| compound | space group | method | result |
|---|---|---|---|
| Na₂CoCl₆ | No. 14 | r²SCAN+U | mean Bader charge (Na) 0.90 e; mean Bader charge (Co) 1.30 e; mean Bader charge (Cl) -0.52 e |
| PdPt₂Ag | No. 166 | r2SCAN | mean Bader charge (Pd) 0.12 e; mean Bader charge (Pt) -0.17 e; mean Bader charge (Ag) 0.22 e |
| RbFeRu₂O₈ | No. 12 | r2SCAN | mean spins with what they induce (Fe) 4.1 μB; mean spins with what they induce (Ru) 1.55 μB |
| CaFeP4O12 | C2/c | r²SCAN+U | elastic constant (C11) 82.4 GPa; elastic constant (C12) 29.7 GPa; elastic constant (C13) 28.5 GPa; elastic constant (C22) 120 GPa; elastic constant (C23) 53.8 GPa; elastic constant (C33) 72.1 GPa |
| PdAu₂ | No. 139 | r2SCAN | energy of formation -0.09 eV per atom |
| Fr₂Ag₂TiSe₄ | No. 21 | r²SCAN+rVV10 | nearest neighbours (Ti–Se) 2.42 Å; nearest neighbours (Ag–Se) 2.64 Å; nearest neighbours (Fr–Se) 3.66 Å |
| Ca₂ZrNi₉ | No. 166 | r2SCAN | electrons per atom (filled shells, Zr 4d) 3.0; band centre from the Fermi level (filled shells, Zr 4d) -2.75 eV; electrons per atom (filled shells, Ni 3d) 8.9; band centre from the Fermi level (filled shells, Ni 3d) -2.00 eV |
| Ag₃FeF₈ | No. 1 | r²SCAN+U | shear modulus 9.5 GPa; Young's modulus 26.1 GPa; Poisson ratio 0.37; density 4.47 g/cm³; hydrostatic bulk modulus 28.5 GPa; universal anisotropy index 2.3 |
| Bi₂NiHfO₆ | No. 14 | r²SCAN+U | largest spin moment within a sphere 1.72 μB; best other order less best altermagnet -2.6 meV per magnetic atom |
| BaNb₂F₁₂ | No. 1 | r2SCAN | field gradient Vzz (Ba) 4.03 ×10²¹ V/m²; field gradient's asymmetry (Ba) 0.19; quadrupole coupling size (Ba) 23.0 MHz; highest NQR line (Ba) 11.6 MHz |
| SnBi₃ | No. 25 | r²SCAN+rVV10 | field gradient Vzz (Sn) 4.38 ×10²¹ V/m²; field gradient's asymmetry (Sn) 0.43 |
| FePt4 | R-3m | r2SCAN | interband ε2 (3 eV) 14; interband ε2 (5 eV) 5.3 |
| Si₂Se | No. 63 | r²SCAN+rVV10 | shear modulus 27.2 GPa; Young's modulus 66.6 GPa; Poisson ratio 0.22; density 3.27 g/cm³; hydrostatic bulk modulus 33.4 GPa; universal anisotropy index 2.6 |
| YRh₂Pt | No. 166 | r2SCAN | nearest neighbours (Rh–Rh) 2.60 Å; nearest neighbours (Rh–Pt) 2.65 Å; nearest neighbours (Y–Rh) 3.00 Å; nearest neighbours (Y–Pt) 3.03 Å |
| Bi2FeSnO6 | P21/c | r²SCAN+U | Neel temperature 10 K; mean field temperature 14 K; Curie Weiss temperature -18 K; magnon bandwidth 2.2 meV; fastest magnon speed 1.3 km/s; slowest magnon speed 0.70 km/s |
| BaSi₂S₅ | No. 227 | r²SCAN+SOC | valence spin splitting 0.00 meV; valence spin splitting coefficient α 0.00 eV Å; conduction spin splitting 0.00 meV; conduction spin splitting coefficient α 0.00 eV Å |
| Cs₅SbS₄Br₂ | No. 38 | r²SCAN+rVV10 | field gradient Vzz (Sb) 1.10 ×10²¹ V/m²; field gradient's asymmetry (Sb) 0.83; quadrupole coupling size (Sb) 14.4 MHz; highest NQR line (Sb) 3.92 MHz; field gradient Vzz (Br) -3.67 ×10²¹ V/m²; field gradient's asymmetry (Br) 0.13 |
| Ti₄Fe₂Si₅ | No. 72 | r2SCAN | nearest neighbours (Fe–Si) 2.40 Å; nearest neighbours (Si–Si) 2.44 Å; nearest neighbours (Ti–Si) 2.45 Å |
| dichromium nitride | No. 60 | r2SCAN | mean Bader basin volume (Cr) 10.9 Å³; mean Bader basin volume (N) 9.5 Å³ |
| NaAgCuF₅ | No. 15 | r²SCAN shifted to the HSE06 gap | refractive index at long wavelengths 2.79; electronic permittivity 7.77; birefringence at long wavelengths 1.357; birefringence at 589 nm 1.253; onset of direct absorption at 1 per μm 1.04 eV; theoretical onset above band gap 0.03 eV |
| Mg4IrPt3 | P4/mmm | r2SCAN | states at Fermi level with spin-orbit coupling 0.31 per eV per atom; cohesive energy with spin-orbit coupling 4.31 eV/atom |
| tricalcium uranate | No. 148 | r2SCAN | bulk modulus 103 GPa |
| BaCdAs₂O₇ | No. 2 | r2SCAN | nearest neighbours (As–O) 1.66 Å; nearest neighbours (Cd–O) 2.23 Å; nearest neighbours (Ba–O) 2.66 Å |
| Rb₂NaLiTe₂ | No. 72 | r²SCAN+rVV10 | quadrupole coupling size (Na) 1.13 MHz; highest NQR line (Na) 0.610 MHz; field gradient Vzz (Li) -0.025 ×10²¹ V/m²; field gradient's asymmetry (Li) 0.83; quadrupole coupling size (Li) 0.024 MHz; highest NQR line (Li) 0.013 MHz |